We ran LDA on ordered Ta<sub>0.25</sub>Nb<sub>0.75</sub>Co<sub>3</sub> in Pmm2, orthorhombic and found that its density of states within about 0.4 eV of the Fermi level is 1.118 states/eV per atom.
When WCoGe in P-62m is calculated with PBEsol, the volume is 13.2 Å³/atom.
We ran PBEsol on MoZrC<sub>2</sub> in P3m1, trigonal and found that its volume is 12.9 Å³/atom.
We ran GLLB-SC on a 2D sheet of ordered Sn<sub>0.5</sub>Ge<sub>0.5</sub>Te (biaxially strained in plane by +4%) and found that its mean electron mass is 0.30 m_e.
We ran LDA on orthorhombic KNbO<sub>3</sub> (+2% uniaxial deformation along [100], cell otherwise fixed) and found that its energy relative to the unstrained cell is 6.411 meV/atom and its uniaxial stress, positive in tension is 7.932 GPa.
We ran MACE-MPA-0 (machine-learned potential) on CaCdMn<sub>2</sub>Bi<sub>4</sub> in Pmm2, orthorhombic (remark: without LO-TO splitting) and found that its top optical phonon is 159 cm-1.
When In<sub>2</sub>CS in R3m, rhombohedral (+2% (0001) biaxial strain) is calculated with PBEsol, the lattice constant a is 3.871 Å, the lattice constant c is 19.61 Å, the density is 5.358 g/cm³, the mean distance to the nearest neighbour is 2.285 Å, the shortest distance from C to its first shell of neighbours is 2.155 Å and the longest distance from C to its first shell of neighbours is 2.269 Å.
When beta-TiPt is calculated with AM05, the energy of formation is -0.77 eV/atom.
We ran PBE on Mg<sub>5</sub>S<sub>2</sub>Se<sub>2</sub>Te in R3m, rhombohedral and found that its hole mass (harmonic mean over directions) is 0.491 m_e.
We ran r2SCAN+rVV10 on Ca<sub>2</sub>FeSbO<sub>6</sub> in P2<sub>1</sub>/m, monoclinic (at 4.5 GPa) (remark: not the ground state) and found that its net moment is 0.50 μB/atom.
When LiBiTi<sub>2</sub>O<sub>6</sub> in Pmm2, orthorhombic (+1.2% uniaxial deformation along [100]) is calculated with PBE, the energy relative to the unstrained cell is 0.585 meV/atom and the uniaxial stress, positive in tension is 1.138 GPa.
We ran MACE-MPA-0+D3(BJ) (machine-learned potential) on ordered Ga<sub>0.8</sub>Al<sub>0.2</sub>Sb in I-4m2, tetragonal and found that its volume is 28.7 Å³/atom.